Computed values

r²SCAN predicts that Nb₃Pt₄Al₂ in C2/m, #12 has a permittivity at 633 nm (ε1) of -2.3 and a permittivity at 633 nm (ε2) of 30.

r²SCAN gives Zr₃CoRh₂ in Cmmm, #65 a mean Bader charge (Zr) of 1.49 e, a mean Bader charge (Co) of -1.12 e and a mean Bader charge (Rh) of -1.68 e.

r²SCAN gives SrAuZn₂Al in Imm2, #44 a plasma frequency of 5.58 eV, a rms Fermi velocity of 7.15 ×10⁵ m/s, a resistivity times mean free path of 12.1 ×10⁻¹⁶ Ω m², a lowest plasma frequency of 4.83 eV, a highest plasma frequency of 6.06 eV and a resistivity times mean free path along best axis of 10.3 ×10⁻¹⁶ Ω m².

r²SCAN predicts that K₃CaPu₂O₆ in C2/m, #12 has a nearest neighbours (Pu–O) of 2.31 Å, a nearest neighbours (Ca–O) of 2.40 Å and a nearest neighbours (K–O) of 2.75 Å.

r²SCAN predicts that NiCu₅Ga₂ in Pbam, #55 has a quadrupole coupling size (Ga) of 6.28 MHz and a highest NQR line (Ga) of 3.15 MHz.

HSE06 predicts that YCo₂GeB in I4mm, #107 has a computed band gap of 0.00 eV.

r²SCAN predicts that La₂MnAuN in P4/mmm, #123 has a nearest neighbours (Mn–N) of 1.91 Å, a nearest neighbours (La–N) of 2.65 Å and a nearest neighbours (La–Au) of 3.27 Å.

r2SCAN+rVV10 gives CsBaPaS₄ in I4mm, #107 an electron effective mass of 3.20 m_e.

r²SCAN gives ScMg₄Au₅ in P4/mmm, #123 a nearest neighbours (Mg–Au) of 2.83 Å and a nearest neighbours (Sc–Au) of 2.89 Å.

r2SCAN+rVV10 predicts that NaTaOCl₄ in C2, #5 has a field gradient Vzz (Na) of -0.188 ×10²¹ V/m², a field gradient's asymmetry (Na) of 0.98, a quadrupole coupling size (Na) of 0.472 MHz, a highest NQR line (Na) of 0.271 MHz, a field gradient Vzz (Ta) of -58.8 ×10²¹ V/m² and a field gradient's asymmetry (Ta) of 0.08.

r2SCAN+rVV10 gives NaGa(NH₂)₄ in P2₁/c, #14 an electron mass (at 2° from the normal to the bc plane) of 0.43 m_e, an electron mass (at 2° from c) of 0.44 m_e and an electron mass (along b) of 0.47 m_e.

r²SCAN gives Ba₄Nb₂₅O₄₀ in P2/m, #10 a nearest neighbours (Nb–O) of 1.95 Å and a nearest neighbours (Ba–O) of 2.84 Å.